Computed values

With DD-PBE0 on HSE06 geometries, we obtain for a boron-for-silicon substitution next to a fluorine-for-oxygen substitution in α-quartz SiO2 (P3221, trigonal) (charge -1, spin 1/2, about C1 symmetry, nucleus: O with 2 Si at 1.61 Å, 3.62 Å from the atom with the most spin) (remark: this charge is never the stable one) an isotropic ¹⁷O hyperfine coupling a of -4.19 MHz, an axial ¹⁷O hyperfine coupling b (A∥ = a + 2b) of -0.64 MHz, a quadrupole coupling eQVzz/h of ¹⁷O of -5.54 MHz and a net spin on the atom (in its Voronoi cell) of 0.011 electrons.
Calculations on an arsenic-for-zirconium substitution in m-ZrO2 (charge -2, spin 1/2, about C1 symmetry, nucleus: O with 2 Zr at 1.97 to 1.98 Å, 2.61 Å from the atom with the most spin) with r2SCAN on HSE06 geometries (remark: this charge is never the stable one; in a test radical the isotropic part was over 25% off the all-electron value) yield an isotropic ¹⁷O hyperfine coupling a of -33.6 MHz and an axial ¹⁷O hyperfine coupling b (A∥ = a + 2b) of -4.41 MHz.
With DD-PBE0 on HSE06 geometries, we obtain for interstitial N next to interstitial N in monoclinic HfO2 (P21/c) (charge +1, spin 1/2, about C1 symmetry, nucleus: O with 1 N at 1.38 Å and 3 Hf at 2.12 to 2.52 Å, 1.38 Å from the atom with the most spin) (remark: this charge is never the stable one) an isotropic ¹⁷O hyperfine coupling a of -10.4 MHz, an axial ¹⁷O hyperfine coupling b (A∥ = a + 2b) of -21.7 MHz, a quadrupole coupling eQVzz/h of ¹⁷O of -12.5 MHz and a net spin on the atom (in its Voronoi cell) of 0.110 electrons.
With r2SCAN on HSE06 geometries, we obtain for antisite oxygen on the nitrogen sublattice next to interstitial hydrogen in sinoite (Si2N2O) (charge +1, spin 1/2, about C1 symmetry, nucleus: O with 2 Si at 1.62 to 1.63 Å, 2.81 Å from the atom with the most spin) (remark: this charge is never the stable one; in a test radical the isotropic part was over 25% off the all-electron value) an isotropic ¹⁷O hyperfine coupling a of -0.59 MHz and an axial ¹⁷O hyperfine coupling b (A∥ = a + 2b) of -1.16 MHz.
With r2SCAN on HSE06 geometries, we obtain for a carbon-for-oxygen substitution in wurtzite ZnO (charge +1, spin 3/2, about C3v symmetry, nucleus: O with 4 Zn at 1.93 to 2.00 Å, 3.22 Å from the atom with the most spin, mean of 9 alike) (remark: this charge is never the stable one; in a test radical the isotropic part was over 25% off the all-electron value) an isotropic ¹⁷O hyperfine coupling a of -4.08 MHz and an axial ¹⁷O hyperfine coupling b (A∥ = a + 2b) of -2.93 MHz.
Calculations on a vacant oxygen site in theta-Al2O3 (charge -1, spin 1/2, on the O site with 3 Al at a mean 1.79 Å, about Cs symmetry, nucleus: O with 3 Al at 1.75 to 1.90 Å, 1.9 Å from the atom with the most spin, mean of 2 alike) with DD-PBE0 on HSE06 geometries yield an isotropic ¹⁷O hyperfine coupling a of -39.6 MHz, an axial ¹⁷O hyperfine coupling b (A∥ = a + 2b) of -3.74 MHz, a quadrupole coupling eQVzz/h of ¹⁷O of 2.75 MHz and a net spin on the atom (in its Voronoi cell) of 0.030 electrons.
With r2SCAN on HSE06 geometries, we obtain for an osmium-for-gallium substitution in monoclinic indium gallium zinc oxide (InGaZnO4) (P2/m, monoclinic) (Ga and Zn ordered in rows, charge +2, spin 1/2, about Cs symmetry, nucleus: O with 1 Os at 1.82 Å, 1 Ga at 2.01 Å and 1 Zn at 2.15 Å, 1.82 Å from the atom with the most spin, mean of 2 alike) (remark: in a test radical the isotropic part was over 25% off the all-electron value) an isotropic ¹⁷O hyperfine coupling a of -15.2 MHz and an axial ¹⁷O hyperfine coupling b (A∥ = a + 2b) of -19.0 MHz.
With DD-PBE0 on HSE06 geometries, we obtain for an aluminum-for-titanium substitution next to a vacant oxygen site in rutile (TiO2) (charge +2, spin 1/2, about C1 symmetry, nucleus: O with 2 Ti at 1.89 to 2.07 Å and 1 Al at 1.90 Å, 2.57 Å from the atom with the most spin) an isotropic ¹⁷O hyperfine coupling a of -7.25 MHz, an axial ¹⁷O hyperfine coupling b (A∥ = a + 2b) of -8.35 MHz, a quadrupole coupling eQVzz/h of ¹⁷O of -2.04 MHz and a net spin on the atom (in its Voronoi cell) of 0.048 electrons.